[r2SCAN meta-GGA] diamond (carbon), substitutional F: Q_Bader(F), q = 0 = -0.66 e, Q_Bader(F), q = -1 = -0.66 e